SnSeTe (P-3m1), on the lattice of TiSeTe; BEEF-vdW; lowest optical phonon frequency at Γ (imaginary shown as negative): 22.74 1/cm